Calculations on the (010) face of orthorhombic HfNiGe (Pnma) (5.7 Å thick layer) with HSE06 hybrid DFT yield an average DOS within approximately ±0.2 eV of the Fermi level of 0.337 states/eV per atom.

Calculations on trigonal Co3SiGe2 (P-3m1) with MS2 yield an average DOS within approximately ±0.4 eV of the Fermi level of 0.247 states/eV per atom, an electron spin polarization in an energy window around E_F of 18.35 % and a maximum spin magnetic moment on a single atom of 0.939 Bohr magnetons.

Calculations on monoclinic ordered Ba0.5Sr0.5In2O4 (Pm) with HSE06 hybrid DFT yield a volumetric mass density of 6.322 g cm⁻³, a ⟨d_NN⟩ of 2.220 Å, a lattice constant a of 6.337 Å, a b of 4.317 Å, a unit-cell parameter c of 7.950 Å and a β angle of the conventional unit cell of 101.2 degrees.

Calculations on tetragonal FePt3 (I4/mmm) with N12 yield a magnetic moment of 0.99 μ_B/atom. As measured, FePt3 (disordered, Fm-3m) has a saturation moment per atom of 1 μB (disordered by plastic deformation, 24.9 at.% Fe).